Calculated properties

When AlI* + H* → Al* + HI* on Al/Ni-terminated NiAl(110) is calculated with r2SCAN+rVV10//rev-vdW-DF2 (remark: the same calculation in rev-vdW-DF2 missed its lab check; only an estimate, as no saddle converged), the activation energy relative to the separately adsorbed reactants is 2.59 eV. We ran DFT-r2SCAN on one N atom replacing one O atom in amorphous In-Ga oxide (In:Ga atomic ratio 1:1) (O site originally coordinated by Ga (1.83 Å) and two In (2.09 and 2.10 Å)) (remark: a learned potential made the glass; not checked against measurements, and a related check on crystals missed; a single hole may be bound too weakly; one site in one model) and found that its E_c − ε(0/1−) is 0.15 eV and its ε(0/1−) − E_v is 1.27 eV. We ran HSE06-D3(BJ)//r2SCAN+rVV10 on the reaction AsCl3(g) → AsCl2* + Cl* (dissociative adsorption) at the two atoms of one dimer (bare Si and bare Si) on chlorine-passivated (2×1) reconstruction of the silicon (001) surface, outside the reaction site (lateral cell area of 2.36 nm²) (remark: not checked against measurements) and found that its energy of the product relative to the separated reactants is -3.00 eV. When gaseous Hf(CH2tBu)Cl3 (name: trichloro(neopentyl)hafnium) is calculated with r2SCAN-D4//ωB97X-D3(BJ) (remark: not checked against measurements), the IE_v is 9.35 eV, the adiabatic ionisation potential (AIP) for forming the rearranged cation is 8.53 eV, the VEA is 0.29 eV, the adiabatic EA is 0.79 eV and the vertical detachment energy (VDE) of the anion is 1.83 eV.